DFT results

## cubic boron nitride, (V$_{N}$–S$_{N}$) defect complex, charge +1, spin 1/2, about Cs symmetry, nucleus: B with 4 N at 1.55 to 1.56 Å, 2.48 Å from the atom with the most spin, mean of 3 alike
r2SCAN on HSE06 geometries results
remark: a lower, rearranged state exists; in a test radical the isotropic part was over 25% off the all-electron value
isotropic ¹¹B hyperfine coupling constant: 9.17 MHz
¹¹B anisotropic hyperfine constant b (A∥ = a + 2b): 1.06 MHz